Computed values

Ca₃MgTe₈Y₃ in R3̄m, #166 was studied in r2SCAN+rVV10, where its reflectance at 450 nm equals 31 %, its reflectance at 550 nm equals 24 %, its reflectance at 633 nm equals 21 % and its reflectance at 650 nm equals 20 %.
Cu₄PtZn₄ in I4/mmm, #139 was studied in r2SCAN, where its reflectance at 450 nm equals 52 %, its reflectance at 550 nm equals 61 %, its reflectance at 633 nm equals 77 % and its reflectance at 650 nm equals 79 %.
In₂Pt₂Zn in Immm, #71 was studied in r2SCAN, where its reflectance at 450 nm equals 45 %, its reflectance at 550 nm equals 54 %, its reflectance at 633 nm equals 60 % and its reflectance at 650 nm equals 61 %.
Ag₂AlPdSc₄ in R3̄m, #166 was studied in r2SCAN, where its reflectance at 450 nm equals 44 %, its reflectance at 550 nm equals 45 %, its reflectance at 633 nm equals 47 % and its reflectance at 650 nm equals 47 %.
Ca2Ni4SnSi in P-3m1 was studied in r2SCAN, where its reflectance at 450 nm equals 50 %, its reflectance at 550 nm equals 43 %, its reflectance at 633 nm equals 49 % and its reflectance at 650 nm equals 50 %.
Within r2SCAN, B₂RhRu₂Y in Cmmm, #65 is found to have a reflectance at 450 nm of 49 %, a reflectance at 550 nm of 43 %, a reflectance at 633 nm of 47 % and a reflectance at 650 nm of 49 %.
Bi₂LaNi in P4/nmm, #129 was studied in r2SCAN+rVV10, where its reflectance at 450 nm equals 40 %, its reflectance at 550 nm equals 52 %, its reflectance at 633 nm equals 48 % and its reflectance at 650 nm equals 47 %.
Mo₅P₂Si in Immm, #71 was studied in r2SCAN, where its reflectance at 450 nm equals 52 %, its reflectance at 550 nm equals 49 %, its reflectance at 633 nm equals 51 % and its reflectance at 650 nm equals 52 %.